Computed values

Q: What does HSE06 hybrid DFT give for CaMg3CuSe5 [Imm2] (remark: doubtful: it includes the strain energy of another functional's geometry)?
A: The energy of mixing from Mg4CuSe5 and Ca4CuSe5 in the Immm structure is 20.43 meV/atom.